First-principles data

| Crystal | Space group | Case | Method | Remark | Formation energy [eV] |
|---|---|---|---|---|---|
| Mg₈Pt₂Bi₃ | Cmmm | neutral Mg_Pt center, 26-site supercell, all Δμ = 0 relative to the elemental phases | SevenNet-0 (machine-learned potential) | - | 3.00 |
| YAuAgAl | F-43m | neutral Au-on-Al antisite, 32-atom cell, from the pure elements | TPSS | doubtful: it includes the strain energy of another functional's geometry | 0.10 |
| Si₅C | P3̄m1 | neutral V_C center, 36-atom supercell, Si-rich conditions | DFT-PBEsol | - | 0.76 |
| RbInP | C2/m | neutral V_P center, 36-site supercell, all Δμ = 0 relative to the elemental phases | DFT-HSE06 | doubtful: it includes the strain energy of another functional's geometry | 2.26 |
| T2-Ta₅B₂Si | I4/mcm | neutral V_Ta center (9-fold site), 32-site supercell, all Δμ = 0 relative to the elemental phases | SCAN+rVV10 | doubtful: it includes the strain energy of another functional's geometry | 4.81 |
| Mg₂ScSbO₆ | R3 | neutral Sb_Mg center (site 2 of 2), 40-site supercell, all Δμ = 0 relative to the elemental phases | DFT-PBEsol | - | 6.54 |
| Mn₆N | C2/m | neutral Hᵢ center, 28-atom supercell, Mn-rich conditions | vdW-DF-cx | doubtful: it includes the strain energy of another functional's geometry | 0.30 |
| Zn4S2SeTe | P3m1 | neutral Zn-on-Te antisite (site 1 of 2), 48-atom cell, from the pure elements | DFT (LDA) | doubtful: it includes the strain energy of another functional's geometry | 2.85 |
| Ca₃NTe | Pm3̄m | neutral V_Te center, 40-site supercell, all Δμ = 0 relative to the elemental phases | DFT-PBEsol | - | 3.63 |
| K₂Li₂HfSe₄ | C2/m | neutral V_Se center (3-fold site), 27-site supercell, all Δμ = 0 relative to the elemental phases | DFT (LDA) | doubtful: it includes the strain energy of another functional's geometry | 3.94 |
| Pd6AuAg | P4/mmm | neutral Ag-on-Au antisite, 32-atom cell, from the pure elements | DFT-HSE06 | doubtful: it includes the strain energy of another functional's geometry | 0.04 |
| V₁₃Pd₃ | Amm2 | neutral v_V center (site 4 of 7), 32-atom supercell, V-rich conditions | PET-MAD-S 1.6 (machine-learned potential) | - | 2.93 |
| Mg₂RuPt₉ | P4/mmm | neutral V_Pt center (site 3 of 4), 24-site supercell, all Δμ = 0 relative to the elemental phases | OFR2 | doubtful: it includes the strain energy of another functional's geometry | 1.75 |
| Sn₄Ge₉Si₃ | P1 | neutral Siᵢ center, 32-site supercell, all Δμ = 0 relative to the elemental phases | SG4 | doubtful: it includes the strain energy of another functional's geometry | 1.45 |
| USbTe | P4/nmm | neutral U vacancy, 24-atom cell, from the pure elements | DFT-HSE06 | doubtful: it includes the strain energy of another functional's geometry | 3.80 |
| NbPd2Al | P4/mmm | neutral Nb-on-Pd antisite, 32-atom cell, from the pure elements | DFT-HSE06 | doubtful: it includes the strain energy of another functional's geometry | 1.71 |